DFT results

wurtzite GaN (space group P63mc), Ge on Ga's site next to Li on Ga's site, charge 0, spin 1/2, about Cs symmetry, nucleus: Ga with 4 N at 1.94 to 1.96 Å, 4.36 Å from the atom with the most spin, mean of 2 alike by DD-PBE0 on HSE06 geometries => ⁶⁹Ga nuclear quadrupole coupling eQV_zz/h 2.90 MHz, Voronoi spin population of the atom 0.001 electrons